Calculated properties

## initially clean anatase TiO<sub>2</sub>(001) after adsorption of 5.5 HCl/nm², 1.28 nm² slab cell
RPBE//r2SCAN+rVV10 results
remark: a rebuilt layer, which a real surface needn't reach; the starting surface has a lower form
E<sub>vac</sub>(modified) − E<sub>vac</sub>(unmodified), each relative to the potential deep in the slab: 0.87 eV

## gas-phase dissociative ionization e⁻ + RhCp(vtms)(CO) → RhCp(CO) + SiMe3(vinyl)⁺ + 2 e⁻, vtms: vinyltrimethylsilane
B2GP-PLYP-D3(BJ)//ωB97X-D3(BJ) results
remark: not checked against measurements; a ground state's spin is unsure
E<sub>th</sub> (thermochemical, 0 K): 11.47 eV

## SWSe/SeWS bilayer of Janus WSSe in the AbA BcB configuration, +4% in-plane biaxial strain, sites labeled bottom to top, uppercase for anions and lowercase for cations
DFT (LDA) results
remark: not checked against measurements
vertical separation between the closest atomic planes of neighboring layers: 3.053 Å
potential step (top vacuum minus bottom vacuum): -70.1 mV
interlayer shear frequency ω<sub>S</sub> in the rigid-layer model: 18.1 cm^-1
out-of-plane rigid-layer mode frequency: 27.9 cm^-1
VB1–VB2 splitting at K: 88 meV
atom-averaged electrostatic potential of the upper layer minus that of the lower layer: -68.9 mV

## α-cristobalite SiO2(101) with 4.9 single silanols per nm², band of the O-H stretch of hydrogen-bonded OH bonded to Si (one mode per cell) at the reacting site before the step Zr-O-H* + Hf(NMe2)4 → Zr-O-Hf(NMe2)3* + HNMe2 (earlier: ZrCl4 binds at O-H and loses Cl as HCl, then H2O replaces the grafted group's Cl with OH, releasing HCl (three times)), 1.6 nm² cell
rev-vdW-DF2 results
average length of the stretching bonds: 0.994 Å

## Zn2SnO4 (P4122) with Ga on 6.25% of the Zn sites (1.5×10²¹ cm⁻³), periodic array of neutral dopants, site beside 6 O, at the undoped r2SCAN lattice, site symmetry 2, no spin-orbit coupling
DFT-r2SCAN results
remark: not checked against measurements; another form is close in energy, and other methods may prefer it
doping-induced shift of the lowest VBM-derived level: -0.384 eV
weight of the lowest split VBM level in the spectral function: 14 %
shift of the second-lowest VBM sublevel (doped − undoped): -0.054 eV
VBM spectral weight (second split component from the bottom): 46 %
doping-induced shift of the third-lowest split valence band edge level: 0.023 eV
weight of the third-lowest level split from the VBM: 30 %

## amorphous Ga2O3, Ga atom (bonded to 4 O; 1.75 Å from the defect) at an O vacancy (charge +2; the missing O was bonded to 3 Ga; nearest metals Ga at 1.8 Å, Ga at 2.1 Å, Ga at 2.4 Å, Ga at 2.8 Å and Ga at 3.3 Å)
LAK on r2SCAN geometries results
remark: such values missed their lab check; a learned potential made the glass; the structure isn't a minimum in HSE06; includes a lasting rearrangement of the glass
nuclear quadrupole coupling constant C_Q of ⁷¹Ga: 20.3 MHz

## amorphous In-Ga oxide (In:Ga = 2:1), Ga atom (with a share of the trapped electrons; neighbours O at 1.90, 1.97 and 2.02 Å; nearest metal In at 3.17 Å; 1.74 Å from the defect) at an O vacancy (charge 0; the missing O was bonded to 1 In and 2 Ga; nearest metals Ga at 1.7 Å, Ga at 2.0 Å, In at 2.4 Å, In at 2.9 Å and Ga at 3.7 Å)
DFT-r2SCAN results
remark: such values missed their lab check; a learned potential made the glass; it may ionize in a larger cell
nuclear quadrupole coupling constant C_Q of ⁷¹Ga: -15.9 MHz
EFG asymmetry parameter η: 0.80

## Ga adatom on bare InP(110)
r2SCAN+rVV10 results
remark: this method missed its lab check on barriers
lowest hopping diffusion barrier: 0.169 eV
ΔE<sub>hop</sub>, second easiest direction: 0.424 eV

## a single H adatom on Mo(211)
transition-state theory on r2SCAN+rVV10 results
remark: this method missed its lab check on barriers; the slab's magnetism may be an artefact
rate constant k<sub>hop</sub>(25 °C) per path, easiest direction: 3.5e+06 s⁻¹
rate constant k<sub>hop</sub>(100 °C) per path, easiest direction: 7.3e+07 s⁻¹
rate constant k<sub>hop</sub>(250 °C) per path, easiest direction: 2.4e+09 s⁻¹
rate constant k<sub>hop</sub>(400 °C) per path, easiest direction: 1.7e+10 s⁻¹

## amorphous gallium-zinc oxide (1:5 Ga:Zn), O atom (bonded to 1 Ga and 3 Zn; 2.80 Å from the defect) at an O vacancy with one H 2.4 Å away (charge -1; as H on metal; the missing O was bonded to 4 Zn; the metals nearest to the vacant site are Zn at 1.6 Å, Zn at 1.6 Å, Zn at 1.8 Å, Zn at 2.3 Å and Zn at 3.2 Å)
DFT-r2SCAN results
remark: such values missed their lab check; a learned potential made the glass; the structure isn't a minimum in HSE06; it may ionize in a larger cell; metals trap two of the electrons, and in HSE06 such forms are almost never as stable as charge +1; the sign means little, as η is near 1
¹⁷O quadrupolar coupling constant C_Q: -2.74 MHz
EFG asymmetry parameter η: 0.94

## the aqueous conversion of [Pb(C6H5O2)(H2O)2]⁺ (seesaw, singlet, ligand bound by 1 phenolic O and 1 phenolic OH, protonated at coordinated phenolic O) to [Pb(C6H5O2)(H2O)4]⁺ (square pyramidal, singlet, ligand bound by 1 phenolic O, protonated at phenolic O), balanced by liquid water; ligand, in any protonation state: catecholate
ωB97M-V/SMD//B3LYP-D4 with 12 explicit outer waters and a learned potential's vibrations results
remark: not checked against measurements; unsure by about 10 kJ/mol
ΔG⦵ at 25 °C: 14.0 kJ/mol

## a Si dangling bond (backed by two O and one Si) near the interface of SiO2 on Si(111), 1.4 Å into the amorphous SiO2 from interface 1, total charge 0, reaction: Si• + HCl → Si-Cl + H
DFT-HSE06 results
remark: one path at one site in one model; an end point may not be fully relaxed; not checked against measurements
reaction energy at infinite separation of reactants and products: 0.04 eV

## zircon (ZrSiO<sub>4</sub>), nitrogen on the oxygen site (N<sub>O</sub>), μ<sub>tot</sub>(q = +2) = 1 μB, μ<sub>tot</sub>(q = +1) = 0 μB, q = +1 in a metastable atomic configuration
DFT-r2SCAN results
remark: one charge is never the lowest (negative U); the same atoms are lower as another defect; from an extrapolated curve; such barriers missed their lab check, and real ones can be far lower
classical hole trapping barrier from configuration-coordinate potential energy curves, defect charge +1 before capture: 0.04 eV
Marcus barrier height for hole trapping at the defect with charge +1: 0.05 eV

## Al7BN8 (Cm), Pt on B's site, an ordered alloy
DD-RSH-CAM results
lowest charge state that is stable: -3 e

## surface reaction C<sub>2</sub>H<sub>5</sub>_ads → CH<sub>3</sub>_ads + CH<sub>2</sub>_ads at the Al/Ru-terminated (110) surface of RuAl
r2SCAN+rVV10//rev-vdW-DF2 results
remark: not checked against measurements; the slab's lower magnetic state isn't used
ΔE<sub>rxn</sub> (species adsorbed separately): 0.05 eV

## Nb<sub>2</sub>N (diniobium nitride) (No. 162), interstitial zinc (Zn<sub>i</sub>)
DFT-r2SCAN results
remark: not checked against measurements; it pushes an atom of N off its site
solution energy of Zn relative to bulk Zn: 4.56 eV

## gaseous CrCp(CO)(NO)⁺, doublet, cation of: carbonyl(cyclopentadienyl)(nitrosyl)chromium
ωB97M-V//ωB97X-D3(BJ) results
remark: a ground state's spin is unsure; spin-contaminated
electronic energy of the sextet relative to the doublet: 0.41 eV

## ferroelectric Pca2_1 Hf<sub>0.5</sub>Zr<sub>0.5</sub>O<sub>2</sub>(001) film sandwiched between N-terminated TiN(111) electrodes under short-circuit conditions, 8 cation planes thick, ordered alloy, rock-salt TiN strained to fit the film, abrupt single-domain model, polarization counted from cubic fluorite, with 1 O removed for each outermost cation at its top interface, at the top electrode
TASK on r2SCAN+rVV10 geometries results
remark: the same calculation in r2SCAN+rVV10 missed its lab check; an electrode reconstructed; includes any change in the interface's bonding
Φ<sub>n</sub>(P away from electrode) − Φ<sub>n</sub>(P toward electrode): 1.89 eV

## unsupported (101) thin film of I41/amd anatase TiO<sub>2</sub> with a thickness of 6 metal-atom layers, (2×1) slab cell, clean, 2 Sc-for-Ti substitution and 1 V_O per 39 Å² surface unit cell, dopants at the slab centre
r2SCAN+rVV10 results
remark: not checked against measurements
solution energy (taking up bixbyite Sc2O3 and giving off rutile TiO2): 0.995 eV per Sc
magnitude of the change in the vacuum-level step ΔE<sub>vac</sub> due to doping: 0.26 eV

## non-crystalline In–Ga–Zn oxide with [In]:[Ga]:[Zn] = 1:3:6, H atom (of a hydroxyl; nearest O at 0.967 and 2.14 Å; its O has Zn at 2.01 Å (which has 5 O), Ga at 2.06 Å (6 O)) at interstitial H (charge -1; as a hydroxyl; nearest metals Zn at 2.5 Å, Ga at 2.5 Å, Zn at 2.5 Å, Ga at 2.7 Å and Zn at 3.0 Å)
DFT-r2SCAN results
remark: such values missed their lab check, which had only other elements; a learned potential made the glass; metals trap two of the electrons, and in HSE06 such forms are almost never as stable as charge +1; includes a lasting rearrangement of the glass
NQCC C_Q for ²H: 0.296 MHz
EFG asymmetry parameter η: 0.06

## adsorbate-free Pt(111) surface, ordered monolayer of the sulfonic acid C4H10O3S (R-SO3H → RSO3* + ½ H2, R = butyl), surface density 3.75 molecules per nm², 1 in each cell
r2SCAN+rVV10 on rev-vdW-DF2 geometries results
remark: this kind of calculation missed its lab check; such changes were mostly too negative
work function shift relative to the uncoated surface: -0.18 eV

## Si<sub>2</sub>Cl<sub>6</sub>* → SiCl<sub>2</sub>SiCl<sub>3</sub>* + Cl* on δ-Ni<sub>2</sub>Si(100) (axes b < a < c), Ni termination, 22.9 Ni per nm² precoverage, slab cell with a surface area of 1.05 nm²
harmonic transition-state theory on rev-vdW-DF2 results
remark: this method missed its lab check on clean surfaces' barriers; the saddle is mainly another motion than the bond's breaking; may be too fast, as any rise to the separated fragments isn't counted
log10 of the forward rate constant in s⁻¹ at 200 °C: 12.0
log10 of the forward rate constant in s⁻¹ at 300 °C: 12.0
log10 of the forward rate constant in s⁻¹ at 400 °C: 12.1
log10 of the reaction probability per gas-surface collision at 300 °C: 0.0

## non-crystalline In–Ga–Zn oxide with [In]:[Ga]:[Zn] = 1:2:1, O atom (bonded to 1 In and 2 Ga; 2.78 Å from the defect) at interstitial H (charge +1; as a hydroxyl; nearest metals Zn at 2.2 Å, Zn at 2.6 Å, Ga at 2.7 Å, Ga at 2.8 Å and In at 2.9 Å)
DFT-r2SCAN results
remark: not checked against measurements; a learned potential made the glass; without the cell's charged background, about 0.2 eV higher per unit of positive charge; with the core hole its sign may differ
initial-state O 1s core-level shift (CLS) from the mean O binding energy in the defect-free film: 0.26 eV
O 1s BE shift (initial state only, same atom, defective minus pristine): -0.10 eV

## amorphous Ga-Zn oxide (Ga:Zn = 5:1), Ga atom (bonded to 5 O at 1.85 to 2.06 Å), defect-free, quenched sample 3
DFT-r2SCAN results
remark: such values missed their lab check; a learned potential made the glass; the sign means little, as η is near 1
nuclear quadrupole coupling constant C_Q of ⁷¹Ga: -13.4 MHz
EFG asymmetry parameter η: 0.90